According to PET-OMat-S (machine-learned potential), hexagonal In3Co2Zr3 [#189] has a G_Hill of 55.73 GPa, a Hill Young's modulus E_H of 143.2 GPa, an elastic constant C11 of 186.5 GPa, an elastic constant C12 of 75.67 GPa, an elastic constant C13 of 79.92 GPa and an elastic constant C33 of 158.7 GPa. At the PET-MAD-S 1.6 (machine-learned potential) level, Ag3ScGa2Se6 [I-4] shows an elastic constant C44 of 15.33 GPa, an isotropic Poisson ratio (VRH) of 0.388, an aggregate compressional wave velocity V_P of 3.619 km/s, a polycrystalline transverse sound velocity of 1.549 km/s and a Θ_D (elastic) of 176.5 K. According to r²SCAN+rVV10, C7H7NO2S4 [P21/c] has a computed E_g (direct) of 1.544 eV. At the r²SCAN+rVV10 level, orthorhombic SnPbTe2 [#38] shows a computed band gap of 0.36 eV. According to DFT-LDA, Ga5Al3Te3Se5 [P3m1] (at 2 GPa) (remark: doubtful: the result may owe much to the strain of another method's geometry) has a m_e* of 0.39 m_e. At the mBEEF level, W2ReSSe5 [Cm] (-1.5% biaxial strain in the (001) plane) shows a N(E) within ~0.2 eV of E_F of 0.395 states/eV per atom. According to AM05, orthorhombic Al2Pt2CoCrTi2 [#47] (uniaxial strain ∥ [100]: +1.5%) has a N(E) within ~0.2 eV of E_F of 0.484 states/eV per atom, a spin polarization P close to the Fermi level of 3.41 % and a highest spin magnetic moment among all atomic sites of 0.420 μ_B. According to GFN1-xTB (tight binding), 2H-NbS2 [P63/mmc] (remark: doubtful: it relaxed to a cell whose proportions differ from the given one's by over 8%) has a V/N of 15.6 Å3/atom. According to MACE-MPA-0+D3(BJ) (machine-learned potential), TiW2O8 [P-3m1] (remark: without LO-TO splitting) has a highest phonon wavenumber at q = 0 (without LO–TO splitting) of 1005 cm-1. According to DFT (r2SCAN), hexagonal Ga2Pu [#191] (remark: doubtful; without LO-TO splitting) has a highest phonon wavenumber at q = 0 (without LO–TO splitting) of 221 cm-1. According to DFT (r2SCAN), tetragonal Ta4Nb2Zr2SiGe3 [#107] (uniaxial strain ∥ [001]: +1.6%) has a V/N of 17.9 Å3/atom. According to r²SCAN+SOC, triclinic In4Na4As3P [#1] has a m_e* of 0.13 m_e. According to hybrid DFT (HSE06), rhombohedral ZrAl2CaO6 [#155] has a m_e* of 1.30 m_e. At the SG4 level, orthorhombic Al3Au5 [#65] shows a N(E) within ~0.2 eV of E_F of 0.243 states/eV per atom. At the PET-OMat-S (machine-learned potential) level, monoclinic Cr2Y2CSi2 [#12] shows a lowest zone-centre optic mode frequency (negative when imaginary) of 148.9 cm-1. According to PBEsol+D3(BJ), H4CuO2Cl2 [Pmna] has a highest spin magnetic moment among all atomic sites of 0.598 μ_B.